Calculated properties

Within DFT-r2SCAN, VNi (P21/m, #11) (+0.8% [010] uniaxial strain) is found to have a lowest optical phonon at the zone centre (negative if imaginary) of 133.8 cm⁻¹.

Within DFT-HSE06, KTlSn2Br6 (R3, #146) is found to have a lowest optical phonon at the zone centre (negative if imaginary) of 27.10 cm⁻¹.

LiAgGa2Te4 (I-4, #82) (+2.4% [110] uniaxial strain) was studied in DFT-r2SCAN, where its lowest optical phonon at the zone centre (negative if imaginary) equals 38.27 cm⁻¹.

ScZrRuIr (F-43m, #216) was studied in DFT (LDA), where its lowest optical phonon at the zone centre (negative if imaginary) equals 165.9 cm⁻¹.

Within DFT-r2SCAN, BaLaPd2P2 (P-3m1, #164) (at a pressure of 1.5 GPa) is found to have a lowest optical phonon at the zone centre (negative if imaginary) of 71.52 cm⁻¹.

MgAg2SiS4 (I-4, #82) was studied in DFT-PBEsol, where its lowest optical phonon at the zone centre (negative if imaginary) equals 30.84 cm⁻¹, its mean electronic relative permittivity equals 6.136, its long-wavelength refractive index (mean over directions) equals 2.477 and its birefringence (extraordinary less ordinary index) equals -0.074.

Within DFT-PBEsol, Li2HgSiS2Se2 (Fmm2) is found to have a lowest optical phonon at the zone centre (negative if imaginary) of 38.52 cm⁻¹, a mean electronic relative permittivity of 6.335 and a long-wavelength refractive index (mean over directions) of 2.517.

BaPdSbO6 (P312, #149) was studied in DFT (LDA), where its lowest optical phonon at the zone centre (negative if imaginary) equals 99.82 cm⁻¹.

Ba3Mg4O7 (Immm) was studied in SevenNet-0 (machine-learned potential), where its lowest optical phonon at the zone centre (negative if imaginary) equals -302.8 cm⁻¹.

BeHg3Te4 (P-43m, #215) was studied in DFT-r2SCAN, where its lowest optical phonon at the zone centre (negative if imaginary) equals 17.16 cm⁻¹.

Nb5Hf (C2/m, #12) (-0.5% [100] uniaxial strain) was studied in PET-OMat-S (machine-learned potential), where its lowest optical phonon at the zone centre (negative if imaginary) equals 92.96 cm⁻¹.

Within r2SCAN+rVV10, SnMoS2Te2 (P-6m2, #187) is found to have a lowest optical phonon at the zone centre (negative if imaginary) of -69.99 cm⁻¹.

In2Al5As6Sb (R3m, #160) ((0001) in-plane biaxial strain of -2.25%) was studied in MACE-MPA-0+D3(BJ) (machine-learned potential), where its lowest optical phonon at the zone centre (negative if imaginary) equals 25.97 cm⁻¹.

YGe3 (Cmcm, #63) was studied in DFT-r2SCAN, where its lowest optical phonon at the zone centre (negative if imaginary) equals 57.54 cm⁻¹.

Within DFT-HSE06, Na2PtSe2 (Cmc21, #36) (+1.2% [010] uniaxial strain) is found to have a lowest optical phonon at the zone centre (negative if imaginary) of 19.16 cm⁻¹.

HfTa5C6 (P-3m1) was studied in DFT-PBEsol, where its lowest optical phonon at the zone centre (negative if imaginary) equals 81.93 cm⁻¹, its resistivity from phonons at 300 K (in the basal plane) equals 19.27 μΩ cm, its resistivity from phonons at 300 K (along c) equals 22.46 μΩ cm, its electron-phonon coupling constant λ equals 0.671 and its electrons' mean free path at 300 K equals 4.950 nm.

Within SevenNet-l3i5 (machine-learned potential), Hf2GaC (R-3m, #166) (+1.5% strain along the [11-20] axis, no transverse cell relaxation) is found to have a lowest optical phonon at the zone centre (negative if imaginary) of 101.8 cm⁻¹.

Within DFT-HSE06, LuAuO2 (P63/mmc, #194) is found to have a lowest optical phonon at the zone centre (negative if imaginary) of 26.54 cm⁻¹.

Within DFT (LDA), ordered ZnGa0.5Al0.5 (C2/m, #12) is found to have a lowest optical phonon at the zone centre (negative if imaginary) of 61.57 cm⁻¹.

Within GAM, ScSF (P4/nmm, #129) is found to have a lowest optical phonon at the zone centre (negative if imaginary) of 127.1 cm⁻¹.

Al7P4Sb3 (R3m, #160) was studied in DFT-PBEsol, where its lowest optical phonon at the zone centre (negative if imaginary) equals 33.95 cm⁻¹, its mean lattice thermal conductivity at 300 K equals 18.40 W/(m K), its lattice thermal conductivity across the c axis at 300 K equals 22.88 W/(m K) and its mean lattice thermal conductivity at 300 K with a single isotope of each element equals 18.53 W/(m K).

Within DFT-r2SCAN, Ge4CuSSe4 (R3m, #160) (remark: doubtful: it relaxed to a cell whose proportions differ from the given one's by over 8%) is found to have a lowest optical phonon at the zone centre (negative if imaginary) of 20.74 cm⁻¹.

Within DFT-HSE06, Zr2InC (R3m, #160) is found to have a lowest optical phonon at the zone centre (negative if imaginary) of 82.65 cm⁻¹.

NaAlTe2 (I-42d) was studied in DFT-HSE06, where its lowest optical phonon at the zone centre (negative if imaginary) equals 39.71 cm⁻¹.